We ran r2SCAN+U and HSE06 on grattarolaite (Fe3O3(PO4)) (space group R3m) and found that its max. thickness-shear k² is 4.3 %, its max. e31,f (clamped film) is 0.73 C/m2 and its energy harvesting figure of merit in the optimum orientation is 5.1 GPa.

When Ga2Te3 (space group I4_1md, no. 109) is calculated with r2SCAN+rVV10 and r2SCAN, the max. thickness-shear k² is 0.4 %, the max. e31,f (clamped film) is 0.09 C/m2 and the energy harvesting figure of merit in the optimum orientation is 0.1 GPa.